DFT results

Q: What does LAK on r2SCAN geometries give for an O atom (neighbours Ga at 1.89 Å (which has 5 O), In at 2.14 Å (6 O), In at 2.24 Å (4 O), In at 2.28 Å (6 O); 2.93 Å from the defect) at an O vacancy holding one H (charge 0; as H on metal; the missing O was bonded to 2 In and 1 Zn; nearest metals In at 1.9 Å, In at 2.1 Å, Zn at 2.1 Å, Ga at 3.3 Å and Zn at 3.4 Å) in melt-quenched amorphous InGaZnO4 (quench rate 3 K/ps) (remark: a learned potential made the glass; it may ionize in a larger cell; this form is never the stable one in HSE06)?
A: The s-orbital spin population in the atom's PAW sphere is 0.006 electrons and the l = 1 projected spin population in the atom's PAW augmentation sphere is 0.035 electrons.